Calculated properties

[r2SCAN meta-GGA] Sr2CuZnO2Se2 (space group P3m1): u_rms,∥c(O, 298 K) = 0.105 Å, rms vibrational amplitude of oxygen in a direction perpendicular to c at 298 K = 0.103 Å, u_rms,∥c(Se, 298 K) = 0.106 Å, rms vibrational amplitude of selenium in a direction perpendicular to c at 298 K = 0.096 Å
[r2SCAN+rVV10] K4BaV2S8 (space group Ibam): K a-axis RMS displacement at 298 K = 0.162 Å, √⟨u_b²⟩ of K at 298 K = 0.179 Å, u_rms,∥c(K, 298 K) = 0.157 Å, Ba a-axis RMS displacement at 298 K = 0.121 Å, √⟨u_b²⟩ of Ba at 298 K = 0.118 Å, u_rms,∥c(Ba, 298 K) = 0.108 Å
[r2SCAN+rVV10] C3H5AgOS2 (space group P21/c): C a-axis RMS displacement at 298 K = 0.162 Å, √⟨u_b²⟩ of C at 298 K = 0.151 Å, u_rms,∥c(C, 298 K) = 0.161 Å, O a-axis RMS displacement at 298 K = 0.169 Å, √⟨u_b²⟩ of O at 298 K = 0.139 Å, u_rms,∥c(O, 298 K) = 0.173 Å
[r2SCAN meta-GGA] La3Ru (space group Pnma): La a-axis RMS displacement at 298 K = 0.129 Å, √⟨u_b²⟩ of La at 298 K = 0.130 Å, u_rms,∥c(La, 298 K) = 0.133 Å, Ru a-axis RMS displacement at 298 K = 0.126 Å, √⟨u_b²⟩ of Ru at 298 K = 0.167 Å, u_rms,∥c(Ru, 298 K) = 0.169 Å
[r2SCAN meta-GGA] Cs2Ti(IO3)6 (space group R-3): u_rms,∥c(O, 298 K) = 0.141 Å, rms vibrational amplitude of oxygen in a direction perpendicular to c at 298 K = 0.140 Å
[r2SCAN+rVV10] PH4Br (space group P4/nmm): u_rms,∥c(P, 298 K) = 0.142 Å, rms vibrational amplitude of phosphorus in a direction perpendicular to c at 298 K = 0.153 Å, u_rms,∥c(H, 298 K) = 0.210 Å, rms vibrational amplitude of hydrogen in a direction perpendicular to c at 298 K = 0.210 Å, u_rms,∥c(Br, 298 K) = 0.140 Å, rms vibrational amplitude of bromine in a direction perpendicular to c at 298 K = 0.150 Å
[r2SCAN meta-GGA] SrYCuS3 (space group P21/m): Sr a-axis RMS displacement at 298 K = 0.096 Å, √⟨u_b²⟩ of Sr at 298 K = 0.085 Å, u_rms,∥c(Sr, 298 K) = 0.102 Å, Y a-axis RMS displacement at 298 K = 0.084 Å, √⟨u_b²⟩ of Y at 298 K = 0.075 Å, u_rms,∥c(Y, 298 K) = 0.089 Å
[r2SCAN meta-GGA] Cu2CdGeSe4 (space group Pmn21): Cu a-axis RMS displacement at 298 K = 0.136 Å, √⟨u_b²⟩ of Cu at 298 K = 0.141 Å, u_rms,∥c(Cu, 298 K) = 0.132 Å, Cd a-axis RMS displacement at 298 K = 0.132 Å, √⟨u_b²⟩ of Cd at 298 K = 0.138 Å, u_rms,∥c(Cd, 298 K) = 0.128 Å
[r2SCAN meta-GGA] Bi2TiO5 (space group Cmc21): Bi a-axis RMS displacement at 298 K = 0.093 Å, √⟨u_b²⟩ of Bi at 298 K = 0.089 Å, u_rms,∥c(Bi, 298 K) = 0.095 Å, Ti a-axis RMS displacement at 298 K = 0.077 Å, √⟨u_b²⟩ of Ti at 298 K = 0.079 Å, u_rms,∥c(Ti, 298 K) = 0.083 Å
[r2SCAN+U] CaFe2O4 (space group Cmcm): Ca a-axis RMS displacement at 298 K = 0.062 Å, √⟨u_b²⟩ of Ca at 298 K = 0.075 Å, u_rms,∥c(Ca, 298 K) = 0.084 Å, Fe a-axis RMS displacement at 298 K = 0.075 Å, √⟨u_b²⟩ of Fe at 298 K = 0.067 Å, u_rms,∥c(Fe, 298 K) = 0.064 Å
[r2SCAN+rVV10] Sr5Bi2O2 (space group P4/mmm): u_rms,∥c(Sr, 298 K) = 0.113 Å, rms vibrational amplitude of strontium in a direction perpendicular to c at 298 K = 0.104 Å, u_rms,∥c(Bi, 298 K) = 0.099 Å, rms vibrational amplitude of bismuth in a direction perpendicular to c at 298 K = 0.103 Å, u_rms,∥c(O, 298 K) = 0.092 Å, rms vibrational amplitude of oxygen in a direction perpendicular to c at 298 K = 0.101 Å
[r2SCAN meta-GGA] KNaPrTaO5 (space group P4/nmm): u_rms,∥c(K, 298 K) = 0.207 Å, rms vibrational amplitude of potassium in a direction perpendicular to c at 298 K = 0.130 Å, u_rms,∥c(Na, 298 K) = 0.093 Å, rms vibrational amplitude of sodium in a direction perpendicular to c at 298 K = 0.096 Å, u_rms,∥c(Pr, 298 K) = 0.083 Å, rms vibrational amplitude of praseodymium in a direction perpendicular to c at 298 K = 0.068 Å